[PET-OMat-S (machine-learned potential)] Nb2WVC4 (Cm, No. 8): enthalpy of formation = -0.16 eV atom⁻¹
[r2SCAN] Hf2MoIn (Cmmm, No. 65): calculated band gap E_g = 0.00 eV
[EAM (force field)] Fe4Co5 (I4/mmm, No. 139), constrained to the Fe4Pd5 lattice: lowest Γ-point phonon frequency excluding acoustic modes (imaginary reported as negative) = 112.9 1/cm
[PBEsol] BeZnCdS2Se (P2_1, No. 4): longitudinal sound velocity v_l (polycrystalline) = 4.988 km s⁻¹, polycrystalline transverse sound velocity = 2.606 km s⁻¹, Debye temperature from elastic constants = 321.2 K